| crystal | space group | method | result |
|---|---|---|---|
| Sn2Si2CGe3 | Cm | SCAN+rVV10 | formation enthalpy 0.27 eV atom⁻¹ |
| MoCu2 | No. 139 | DFT-PBEsol | room-temperature resistivity 10.5 μΩ·cm |